First-principles data

| Crystal | Symmetry | System | Method | Remark | Surface energy [J/m2] |
|---|---|---|---|---|---|
| AgAuPdSn | F-43m | (110) surface, 4.6 Å film | PET-OMat-S (machine-learned potential) | doubtful: the cells may differ in a second way, such as a distortion that only some of them made, so their differences needn't come from the stated change | 0.65 |